{"formula": "isolated slab with 6 metal-atom layers built from bulk ferroelectric Pca21 ZrO2 in the (111) orientation", "case": "polar axis c, with 1 × (OH⁻ added on the positive face and H⁺ added on the negative face), doped with 2 N for O and 1 O vacancy per 46 Å² cell, dopants in the outermost cation layer at the polarization's positive face", "xc": "r2SCAN+rVV10", "remark": "not checked against measurements; includes a lasting rearrangement of the host; sensitive to the arrangement of H; the k-mesh can miss a band edge", "ionisation energy EI on the P+ side [eV]": 6.02, "IE of the P⁻ face [eV]": 5.81, "E_vac − E_CBM at the positive polar face [eV]": 2.26, "P− surface electron affinity [eV]": 2.06, "calculated band gap (counting any surface states) [eV]": 3.76}
{"formula": "isolated slab with 8 metal-atom layers built from bulk antipolar Pbca Hf0.5Zr0.5O2 in the (201) orientation", "case": "indexed on a 10.0 × 5.2 × 5.1 Å cell, Hf and Zr in alternate planes, with 3 H2O taken up on each face per 75 Å² cell", "xc": "one-shot HSE06 on r2SCAN+rVV10 orbitals and geometries", "remark": "this method missed its lab check; sensitive to the arrangement of H; the k-mesh can miss a band edge", "bulk-referenced ionization potential on the side with the higher vacuum level [eV]": 8.06, "depth of the bulk valence band maximum below the lower of the two surface vacuum levels [eV]": 7.70}
{"formula": "free-standing (-111) slab of monoclinic (P21/c) HfO2 with 6 cation layers", "case": "bare, doped with 2 N for O and 1 O vacancy per 44 Å² cell, dopants in the second cation layer", "xc": "r2SCAN+rVV10", "remark": "not checked against measurements; includes a move of the O vacancy to the surface; the k-mesh can miss a band edge", "ionization energy of the surface near the dopants [eV]": 6.30, "surface electron affinity on the side of the slab closer to the dopants [eV]": 2.12, "electron affinity of the far surface [eV]": 2.67, "calculated band gap (counting any surface states) [eV]": 4.18}
{"formula": "freestanding (100)-oriented film of TiO2 in the α-PbO2 structure (Pbcn, 6 cation layers thick)", "case": "indexed on a 4.5 × 5.5 × 4.9 Å cell, with 1 HF taken up on each face per 27 Å² cell", "xc": "one-shot HSE06 on r2SCAN+rVV10 orbitals and geometries", "remark": "this method missed its lab check; sensitive to the arrangement of H; the k-mesh can miss a band edge", "mean bulk-based ionization potential (IP) of the top and bottom surfaces [eV]": 8.98}
{"formula": "isolated slab with 6 metal-atom layers built from bulk ferroelectric Pca21 Hf0.5Zr0.5O2 in the (100) orientation", "case": "polar axis c, Hf and Zr in alternate planes, 1×2 cell, bare, doped with 2 Nd for Hf and 1 O vacancy per 51 Å² cell, dopants in the outermost cation layer at the face with the lower vacuum level before doping", "xc": "r2SCAN+rVV10", "remark": "not checked against measurements; the doped film is only metastable; the k-mesh can miss a band edge; 4f levels left out", "IE at the face with the higher vacuum level in the undoped film [eV]": 7.59, "IP at the lower-vacuum-level face (pre-doping) [eV]": 5.70, "electron affinity on the side that had the higher vacuum level in the undoped film [eV]": 3.93, "EA on the side with the lower vacuum level before dopant incorporation [eV]": 2.05, "calculated band gap (counting any surface states) [eV]": 3.65}
{"formula": "isolated slab with 6 metal-atom layers built from bulk ferroelectric Pca21 Hf0.5Zr0.5O2 in the (010) orientation", "case": "polar axis c, Hf and Zr in alternate planes, 2×1 cell, bare, doped with 1 La for Hf and 1 interstitial H per 53 Å² cell, dopants in the outermost cation layer", "xc": "one-shot HSE06 on r2SCAN+rVV10 orbitals and geometries", "remark": "not checked against measurements; the k-mesh can miss a band edge", "ionization energy of the surface near the dopants [eV]": 7.09, "E_vac − E_VBM at the far surface [eV]": 8.85, "surface electron affinity on the side of the slab closer to the dopants [eV]": 1.86, "electron affinity of the far surface [eV]": 3.62, "calculated band gap (counting any surface states) [eV]": 5.23}
{"formula": "unsupported ultrathin film of rutile-phase GeO2 (P42/mnm) consisting of 6 cation planes parallel to (100)", "case": "2×2 cell, with 3 HF taken up on each face per 51 Å² cell", "xc": "r2SCAN+rVV10", "remark": "the same calculation in HSE06 missed its lab check; sensitive to the arrangement of H; the k-mesh can miss a band edge", "bulk-referenced ionization potential on the side with the higher vacuum level [eV]": 8.45, "depth of the bulk valence band maximum below the lower of the two surface vacuum levels [eV]": 7.92}
{"formula": "free-standing (001) slab of monoclinic (P21/c) HfO2 with 6 cation layers", "case": "2×1 cell, bare, doped with 1 Nb for Hf and 1 N for O per 53 Å² cell, dopants in the middle layers", "xc": "r2SCAN+rVV10", "remark": "not checked against measurements; the k-mesh can miss a band edge", "depth of the valence band maximum below the higher of the two surface vacuum levels [eV]": 7.40, "ionisation potential referenced to the lower of the two faces' vacuum levels [eV]": 7.26, "E_vac − E_CBM at the surface with the higher vacuum level [eV]": 4.10, "electron affinity (EA) on the lower-vacuum-level side [eV]": 3.96, "calculated band gap (counting any surface states) [eV]": 3.30}
{"formula": "a free-standing (001) film of 6 cation layers cut from polar orthorhombic (Pca21) Hf0.5Zr0.5O2", "case": "polar axis c, Hf and Zr in alternate planes, 1×2 cell, with 2 × (OH⁻ added on the positive face and H⁺ added on the negative face), doped with 2 Sc for Hf and 1 O vacancy per 53 Å² cell, dopants in the outermost cation layer at the polarization's negative face", "xc": "one-shot HSE06 on r2SCAN+rVV10 orbitals and geometries", "remark": "not checked against measurements; sensitive to the arrangement of H; the k-mesh can miss a band edge", "ionisation energy EI on the P+ side [eV]": 7.38, "IE of the P⁻ face [eV]": 6.35, "E_vac − E_CBM at the positive polar face [eV]": 2.35, "P− surface electron affinity [eV]": 1.32, "calculated band gap (counting any surface states) [eV]": 5.03}
{"formula": "isolated slab with 6 metal-atom layers built from bulk ferroelectric Pca21 Hf0.5Zr0.5O2 in the (001) orientation", "case": "polar axis c, Hf and Zr in alternate planes, 1×2 cell, with 2 × (OH⁻ added on the positive face and H⁺ added on the negative face), doped with 2 Lu for Hf and 1 O vacancy per 53 Å² cell, dopants in the middle layers", "xc": "r2SCAN+rVV10", "remark": "not checked against measurements; sensitive to the arrangement of H; the k-mesh can miss a band edge; 4f levels left out", "ionisation energy EI on the P+ side [eV]": 6.81, "IE of the P⁻ face [eV]": 7.07, "E_vac − E_CBM at the positive polar face [eV]": 2.65, "P− surface electron affinity [eV]": 2.90, "calculated band gap (counting any surface states) [eV]": 4.16}
{"formula": "free-standing HfO2 slab (parent phase: tetragonal P42/nmc, orientation: (101), cation layers: 6)", "case": "indexed on a 3.6 × 3.6 × 5.2 Å cell, with 2 H2O taken up on each face, doped with 2 Gd for Hf and 1 O vacancy per 45 Å² cell, dopants in the middle layers", "xc": "r2SCAN+rVV10", "remark": "not checked against measurements; the doped film is only metastable; sensitive to the arrangement of H; the k-mesh can miss a band edge; 4f levels left out", "IE at the face with the higher vacuum level in the undoped film [eV]": 6.94, "IP at the lower-vacuum-level face (pre-doping) [eV]": 6.03, "electron affinity on the side that had the higher vacuum level in the undoped film [eV]": 3.04, "EA on the side with the lower vacuum level before dopant incorporation [eV]": 2.12, "calculated band gap (counting any surface states) [eV]": 3.91}
{"formula": "isolated slab with 6 metal-atom layers built from bulk ferroelectric Pca21 ZrO2 in the (111) orientation", "case": "polar axis c, with 1 × (OH⁻ added on the positive face and H⁺ added on the negative face), doped with 1 Si for Zr per 46 Å² cell, dopants in the outermost cation layer at the polarization's negative face", "xc": "one-shot HSE06 on r2SCAN+rVV10 orbitals and geometries", "remark": "not checked against measurements; includes a lasting rearrangement of the host; sensitive to the arrangement of H; the k-mesh can miss a band edge", "ionisation energy EI on the P+ side [eV]": 7.29, "IE of the P⁻ face [eV]": 7.63, "E_vac − E_CBM at the positive polar face [eV]": 2.27, "P− surface electron affinity [eV]": 2.61, "calculated band gap (counting any surface states) [eV]": 5.02}
{"formula": "free-standing ZrO2 slab (parent phase: tetragonal P42/nmc, orientation: (101), cation layers: 6)", "case": "indexed on a 3.6 × 3.6 × 5.2 Å cell, with 2 H2O taken up on each face, doped with 2 La for Zr and 1 O vacancy per 45 Å² cell, dopants in the second cation layer", "xc": "r2SCAN+rVV10", "remark": "not checked against measurements; includes a lasting rearrangement of the host; sensitive to the arrangement of H; the k-mesh can miss a band edge", "ionization energy of the surface near the dopants [eV]": 6.18, "E_vac − E_VBM at the far surface [eV]": 6.89, "surface electron affinity on the side of the slab closer to the dopants [eV]": 2.12, "electron affinity of the far surface [eV]": 2.82, "calculated band gap (counting any surface states) [eV]": 4.06}
{"formula": "a free-standing (101) film of 6 cation layers cut from tetragonal (P42/nmc) ZrO2", "case": "indexed on a 3.6 × 3.6 × 5.2 Å cell, bare, doped with 1 Ba for Zr and 1 O vacancy per 45 Å² cell, dopants in the outermost cation layer", "xc": "r2SCAN+rVV10", "remark": "not checked against measurements; the k-mesh can miss a band edge", "ionization energy of the surface near the dopants [eV]": 5.68, "E_vac − E_VBM at the far surface [eV]": 6.92, "surface electron affinity on the side of the slab closer to the dopants [eV]": 1.65, "electron affinity of the far surface [eV]": 2.89, "calculated band gap (counting any surface states) [eV]": 4.03}
{"formula": "free-standing (11-20) film of 9 cation layers cut from hexagonal (P-3m1) La2O3", "case": "indexed on a 3.9 × 3.9 × 6.1 Å cell, bare", "xc": "one-shot HSE06 on r2SCAN+rVV10 orbitals and geometries", "remark": "not checked against measurements; the k-mesh can miss a band edge", "two-surface average ionization energy (IE) [eV]": 4.80, "depth of the conduction band minimum below the vacuum level, averaged over both faces [eV]": 0.85, "calculated band gap (counting any surface states) [eV]": 3.95}
{"formula": "freestanding anatase (I41/amd) TiO2 (101) slab with 6 cation layers", "case": "2×1 cell, bare, doped with 1 Be for Ti and 1 O vacancy per 39 Å² cell, dopants in the middle layers", "xc": "one-shot HSE06 on r2SCAN+rVV10 orbitals and geometries", "remark": "not checked against measurements; the k-mesh can miss a band edge", "depth of the valence band maximum below the higher of the two surface vacuum levels [eV]": 8.50, "ionisation potential referenced to the lower of the two faces' vacuum levels [eV]": 8.33}
{"formula": "isolated slab with 6 metal-atom layers built from bulk ferroelectric Pca21 Hf0.5Zr0.5O2 in the (001) orientation", "case": "polar axis c, Hf and Zr in alternate planes, 1×2 cell, with 2 × (OH⁻ added on the positive face and H⁺ added on the negative face), doped with 1 Ca for Hf and 1 O vacancy per 53 Å² cell, dopants in the middle layers", "xc": "one-shot HSE06 on r2SCAN+rVV10 orbitals and geometries", "remark": "not checked against measurements; sensitive to the arrangement of H; the k-mesh can miss a band edge", "ionisation energy EI on the P+ side [eV]": 7.26, "IE of the P⁻ face [eV]": 6.71, "E_vac − E_CBM at the positive polar face [eV]": 2.03, "P− surface electron affinity [eV]": 1.47, "calculated band gap (counting any surface states) [eV]": 5.24}
{"formula": "freestanding anatase (I41/amd) TiO2 (101) slab with 6 cation layers", "case": "2×1 cell, bare, doped with 2 In for Ti and 1 O vacancy per 39 Å² cell, dopants in the middle layers", "xc": "one-shot HSE06 on r2SCAN+rVV10 orbitals and geometries", "remark": "not checked against measurements; the k-mesh can miss a band edge", "two-surface average ionization energy (IE) [eV]": 8.41}
{"formula": "free-standing (-111) slab of monoclinic (P21/c) ZrO2 with 6 cation layers", "case": "bare, doped with 1 Be for Zr and 1 O vacancy per 44 Å² cell, dopants in the outermost cation layer", "xc": "one-shot HSE06 on r2SCAN+rVV10 orbitals and geometries", "remark": "not checked against measurements; the k-mesh can miss a band edge", "ionization energy of the surface near the dopants [eV]": 7.80, "E_vac − E_VBM at the far surface [eV]": 7.54, "surface electron affinity on the side of the slab closer to the dopants [eV]": 2.76, "electron affinity of the far surface [eV]": 2.50, "calculated band gap (counting any surface states) [eV]": 5.04}
{"formula": "a free-standing (101) film of 6 cation layers cut from anatase (I41/amd) TiO2", "case": "2×1 cell, bare, doped with 1 Ta for Ti and 1 N for O per 39 Å² cell, dopants in the outermost cation layer", "xc": "r2SCAN+rVV10", "remark": "not checked against measurements; the k-mesh can miss a band edge", "ionization energy of the surface near the dopants [eV]": 7.46, "E_vac − E_VBM at the far surface [eV]": 7.55, "surface electron affinity on the side of the slab closer to the dopants [eV]": 4.99, "electron affinity of the far surface [eV]": 5.08, "calculated band gap (counting any surface states) [eV]": 2.47}
{"formula": "free-standing ZrO2 slab (parent phase: tetragonal P42/nmc, orientation: (101), cation layers: 6)", "case": "indexed on a 3.6 × 3.6 × 5.2 Å cell, bare, doped with 2 Sm for Zr and 1 O vacancy per 45 Å² cell, dopants in the outermost cation layer", "xc": "one-shot HSE06 on r2SCAN+rVV10 orbitals and geometries", "remark": "not checked against measurements; the k-mesh can miss a band edge; 4f levels left out", "ionization energy of the surface near the dopants [eV]": 7.27, "E_vac − E_VBM at the far surface [eV]": 7.86, "surface electron affinity on the side of the slab closer to the dopants [eV]": 1.79, "electron affinity of the far surface [eV]": 2.38, "calculated band gap (counting any surface states) [eV]": 5.48}
{"formula": "isolated slab with 6 metal-atom layers built from bulk ferroelectric Pca21 ZrO2 in the (100) orientation", "case": "polar axis c, 1×2 cell, bare, doped with 2 Nd for Zr and 1 O vacancy per 51 Å² cell, dopants in the second cation layer", "xc": "r2SCAN+rVV10", "remark": "not checked against measurements; the k-mesh can miss a band edge; 4f levels left out", "ionization energy of the surface near the dopants [eV]": 6.91, "E_vac − E_VBM at the far surface [eV]": 7.58, "surface electron affinity on the side of the slab closer to the dopants [eV]": 3.20, "electron affinity of the far surface [eV]": 3.87, "calculated band gap (counting any surface states) [eV]": 3.71}
{"formula": "a free-standing (101) film of 6 cation layers cut from tetragonal (P42/nmc) Hf0.5Zr0.5O2", "case": "indexed on a 3.6 × 3.6 × 5.2 Å cell, Hf and Zr in alternate planes, with 2 H2O taken up on each face, doped with 1 Sr for Hf and 1 O vacancy per 45 Å² cell, dopants in the second cation layer at the face with the higher vacuum level before doping", "xc": "one-shot HSE06 on r2SCAN+rVV10 orbitals and geometries", "remark": "not checked against measurements; includes a lasting rearrangement of the host; sensitive to the arrangement of H; the k-mesh can miss a band edge", "IE at the face with the higher vacuum level in the undoped film [eV]": 6.48, "IP at the lower-vacuum-level face (pre-doping) [eV]": 7.72, "electron affinity on the side that had the higher vacuum level in the undoped film [eV]": 0.88, "EA on the side with the lower vacuum level before dopant incorporation [eV]": 2.12, "calculated band gap (counting any surface states) [eV]": 5.60}
{"formula": "a free-standing (110) film of 10 cation layers cut from zinc blende (F-43m) ZnO", "case": "indexed on a 4.5 × 4.5 × 4.5 Å cell, 2×2 cell, with 6 H2O taken up on each face per 58 Å² cell", "xc": "one-shot HSE06 on r2SCAN+rVV10 orbitals and geometries", "remark": "this method missed its lab check; sensitive to the arrangement of H; the k-mesh can miss a band edge", "mean bulk-based ionization potential (IP) of the top and bottom surfaces [eV]": 6.25}
{"formula": "isolated slab of 6 cation layers cleaved from bulk Fm-3m fluorite CeO2 parallel to (111)", "case": "1×2 cell, bare", "xc": "one-shot HSE06 on r2SCAN+rVV10 orbitals and geometries", "remark": "this method missed its lab check; the k-mesh can miss a band edge", "mean bulk-based ionization potential (IP) of the top and bottom surfaces [eV]": 7.22}
{"formula": "free-standing (-111) slab of monoclinic (P21/c) ZrO2 with 6 cation layers", "case": "bare, doped with 2 In for Zr and 1 O vacancy per 44 Å² cell, dopants in the outermost cation layer", "xc": "r2SCAN+rVV10", "remark": "not checked against measurements; the k-mesh can miss a band edge", "ionization energy of the surface near the dopants [eV]": 6.36, "E_vac − E_VBM at the far surface [eV]": 6.85, "surface electron affinity on the side of the slab closer to the dopants [eV]": 3.24, "electron affinity of the far surface [eV]": 3.73, "calculated band gap (counting any surface states) [eV]": 3.12}
{"formula": "isolated slab with 6 metal-atom layers built from bulk ferroelectric Pca21 Hf0.5Zr0.5O2 in the (111) orientation", "case": "polar axis c, Hf and Zr in alternate planes, with 1 × (OH⁻ added on the positive face and H⁺ added on the negative face), doped with 1 Ti for Hf per 45 Å² cell, dopants in the outermost cation layer at the polarization's negative face", "xc": "r2SCAN+rVV10", "remark": "not checked against measurements; sensitive to the arrangement of H; the k-mesh can miss a band edge", "ionisation energy EI on the P+ side [eV]": 6.58, "IE of the P⁻ face [eV]": 6.06, "E_vac − E_CBM at the positive polar face [eV]": 3.57, "P− surface electron affinity [eV]": 3.05, "calculated band gap (counting any surface states) [eV]": 3.01}
{"formula": "free-standing (001) slab of monoclinic (P21/c) Hf0.5Zr0.5O2 with 6 cation layers", "case": "Hf and Zr in alternate planes, 2×1 cell, bare, doped with 1 Ge for Hf per 53 Å² cell, dopants in the middle layers", "xc": "one-shot HSE06 on r2SCAN+rVV10 orbitals and geometries", "remark": "not checked against measurements; the k-mesh can miss a band edge", "IE at the face with the higher vacuum level in the undoped film [eV]": 8.77, "IP at the lower-vacuum-level face (pre-doping) [eV]": 8.11, "electron affinity on the side that had the higher vacuum level in the undoped film [eV]": 3.58, "EA on the side with the lower vacuum level before dopant incorporation [eV]": 2.92, "calculated band gap (counting any surface states) [eV]": 5.19}
{"formula": "a free-standing (-111) film of 6 cation layers cut from monoclinic (P21/c) ZrO2", "case": "with 2 H2O taken up on each face, doped with 2 Gd for Zr and 1 O vacancy per 44 Å² cell, dopants in the outermost cation layer", "xc": "one-shot HSE06 on r2SCAN+rVV10 orbitals and geometries", "remark": "not checked against measurements; sensitive to the arrangement of H; the k-mesh can miss a band edge; 4f levels left out", "ionization energy of the surface near the dopants [eV]": 5.90, "E_vac − E_VBM at the far surface [eV]": 7.36, "surface electron affinity on the side of the slab closer to the dopants [eV]": 0.75, "electron affinity of the far surface [eV]": 2.22, "calculated band gap (counting any surface states) [eV]": 5.15}
{"formula": "free-standing (-111) slab of monoclinic (P21/c) Hf0.5Zr0.5O2 with 6 cation layers", "case": "Hf and Zr in alternate planes, bare, doped with 1 Be for Hf and 1 O vacancy per 44 Å² cell, dopants in the second cation layer", "xc": "r2SCAN+rVV10", "remark": "not checked against measurements; includes a move of the O vacancy to the surface; the k-mesh can miss a band edge", "ionization energy of the surface near the dopants [eV]": 6.53, "E_vac − E_VBM at the far surface [eV]": 6.82, "surface electron affinity on the side of the slab closer to the dopants [eV]": 2.56, "electron affinity of the far surface [eV]": 2.85, "calculated band gap (counting any surface states) [eV]": 3.97}
{"formula": "a free-standing (100) film of 7 cation layers cut from rock salt (Fm-3m) MgO", "case": "3×3 cell, bare, doped with 1 Be for Mg per 79 Å² cell, dopants in the outermost cation layer", "xc": "r2SCAN+rVV10", "remark": "not checked against measurements; the k-mesh can miss a band edge", "ionization energy of the surface near the dopants [eV]": 5.21, "E_vac − E_VBM at the far surface [eV]": 4.94, "surface electron affinity on the side of the slab closer to the dopants [eV]": 1.46, "electron affinity of the far surface [eV]": 1.19, "calculated band gap (counting any surface states) [eV]": 3.75}